DFT results

- Rb2Cd2H4ClF (I4/mmm, No. 139): rVV10 mean atomic volume 18.2 Å³/atom